Calculated properties

compound & symmetry & case & functional & remark & result & lab value \\
\hline
Fe8Co2Ga & C2/m & (101) surface & r²SCAN & - & work function φ 3.9 eV & - \\
Bi2OS2 & P4/nmm & - & PBEsol, with the gap widened to HSE06's & - & high-frequency dielectric constant with the band gap corrected to the HSE06 value 14.6; static dielectric constant with the band gap corrected to the HSE06 value 144.1 & - \\
Sc3IrO & Cmcm & - & r²SCAN & - & average interband ε2 from 800 to 2500 nm 29.0; average 700–1350 nm optical absorption per particle volume for a small spherical nanoparticle in water 6.3 μm² per μm³; average 400–700 nm optical absorption per particle volume for a small spherical nanoparticle in water 18.7 μm² per μm³ & - \\
pyrochlore yttrium pyrogermanate & - & - & r²SCAN & - & incompressibility 216 GPa & - \\
hexagonal aluminum diboride (AlB2) & P6/mmm & wavelength: 250, thickness: 10 & PBEsol & - & 250 nm reflectivity contrast between light polarizations 33 points & - \\
tetragonal Li2Cu7Ga3 & I4/mmm & - & isotropic Eliashberg theory in PBEsol & - & superconducting critical temperature Tc from the isotropic Eliashberg equations 0.1 K & - \\
orthorhombic Cu2HgSiTe2Se2 & Fmm2 & - & r²SCAN & - & mean atomic volume 25 Å³/atom & - \\
CaAu3Ge & P4/nmm & - & r2SCAN+rVV10 & - & enthalpy of formation -0.5 eV atom⁻¹ & - \\
rhombohedral Y2ON & R-3m & - & r²SCAN & - & incompressibility 164 GPa & - \\
tetragonal AgGaSnSe4 & I-4 & - & r²SCAN & - & density ρ 5.28 g/cm^3; decomposition energy (negative if stable) 2 meV/atom; cohesive energy of the solid 3.22 eV atom⁻¹ & AgGaSnSe4 (tetragonal): density = 5.419 g/cm³ (calculated from X-ray cell) \\
orthorhombic SrCaPb & Pnma & - & r2SCAN's bands fitted to HSE06's (with spin-orbit coupling) & - & input bandgap (HSE06+SOC) 0.40 eV & - \\
natisite-type lithium vanadyl silicate & - & - & Boltzmann equation in r2SCAN+U & - & mean relative phonon linewidth at 300 K (BTE, r2SCAN+U) 10.74 % & - \\
rhombohedral Mg2Zn17 & R-3m & - & Meep, on r2SCAN & - & wire-grid extinction ratio (ER) at λ = 365 nm 29.2 dB; transmission of the wire grid at 365 nm 82 % & - \\
Ti4TaN4 & I4/m & (310) surface & r²SCAN & - & surface energy 1.8 J/m^2 & - \\
rhombohedral Co7Ni6 & R-3m & j: 0.2, double counting: fixed, bands: r2scan, kelvin: 600 & r2SCAN+DMFT at 600 K with J = 0.2 eV and a fixed double counting & - & change in resistivity ρ on lowering the assumed scattering rate from Γ to Γ/10 39 %; paramagnetic DMFT electronic thermal conductivity at 600 K 35.8 W/(m K) & - \\
monoclinic HfZr2O & C2/c & - & r2SCAN+rVV10 & - & mean atomic volume 18 Å³/atom & - \\
tetragonal Ba2OTe & P4/nmm & - & HSEsol & - & net spin moment 0.0 μ_B/atom & - \\
trigonal Mg5CdS6 & P31m & - & HSE06 & - & enthalpy of formation -1.4 eV atom⁻¹ & - \\
orthorhombic RbCdScTe3 & Cmcm & (011) slab & r2SCAN+rVV10 & - & surface energy 0.4 J/m^2 & - \\
LaCuOS & P4/nmm & - & Boltzmann equation in r2SCAN & - & average phonon linewidth-to-frequency ratio at 300 K from the Boltzmann transport equation with r2SCAN 13.13 % & - \\
monoclinic sulfur (S) & C2/c & - & the Bethe-Salpeter equation for an X-ray absorption spectrum (on r2SCAN's bands) & at one of S's 8 sites & X-ray absorption cross section at the first maximum of the sulfur K edge from the Bethe–Salpeter equation 0.68 Mb & - \\
CuIn2AsS2 & I-4m2 & - & HSE06 & - & phonon thermal conductivity along a at 300 K from the BTE with HSE06 force constants 6.95 W/(m K); κph,b (300 K, HSE06 BTE) 6.95 W/(m K); BTE-predicted c-direction phonon thermal conductivity κph at 300 K in HSE06 5.74 W/(m K); phonon mean free path at 50% cumulative lattice thermal conductivity at 300 K (BTE, HSE06) 169.3 nm; average isotopically pure lattice thermal conductivity at 300 K (BTE, HSE06) 6.56 W/(m K); relative weight of four-phonon processes in the scattering of heat-conducting phonons at 300 K with the HSE06 hybrid functional 18.2 % & - \\
tetragonal LiSiBO4 & I-4 & - & r2SCAN+rVV10 & - & enthalpy of formation -2.8 eV atom⁻¹ & - \\
orthorhombic NbWMo & Fmm2 & - & Meep, on r2SCAN & - & contrast for dense lines and spaces on the mask 89.8 %; mask-induced best-focus difference between two pitches 12.7 nm & - \\
tetragonal Ta2Ru & I4/mmm & - & PBEsol & - & enthalpy of formation -0.3 eV atom⁻¹ & - \\
hexagonal YMgTl & P-62m & - & r²SCAN & - & enthalpy of formation -0.5 eV atom⁻¹ & - \\
orthorhombic SrCoAl4 & Pmma & - & isotropic Eliashberg theory in r2SCAN & - & superconducting critical temperature Tc from the isotropic Eliashberg equations 0.0 K & - \\
orthorhombic La3Hg13 & Amm2 & - & PBEsol & - & enthalpy of formation -0.4 eV atom⁻¹ & - \\
rhombohedral SrGa2P2 & R-3m & - & rev-vdW-DF2 & - & mean atomic volume 23 Å³/atom & - \\
monoclinic Dy2BC & C2/m & - & r²SCAN & - & density ρ 7.65 g/cm^3; decomposition energy (negative if stable) 2 meV/atom; electronic DOS g(EF) 0.39 per eV per atom & - \\
monoclinic La2Al2Si3 & C2/m & - & r²SCAN & - & mean atomic volume 23 Å³/atom & - \\
hübnerite (manganese tungstate) & - & - & r2SCAN+U & - & mean free path at which the normalized cumulative κph reaches 0.5 at 300 K in r²SCAN+U BTE calculations 20.9 nm; four-phonon contribution to the total scattering rate of heat-carrying phonons at 300 K (BTE, r2SCAN+U) 5.1 %; r2SCAN+U lattice thermal conductivity at 300 K for a grain size of 50 nm, normalized to the bulk value 65.5 % & - \\